{"compound": "ScHf₂Rh₅", "space_group": "No. 55", "method": "DFT (r2SCAN)", "ε′(633 nm)": 4.5, "imaginary part of the relative permittivity at 633 nm": 24}
{"compound": "MgNbCo2", "space_group": "P4/mmm", "method": "DFT (r2SCAN)", "volume per atom [Å^3/atom]": 15}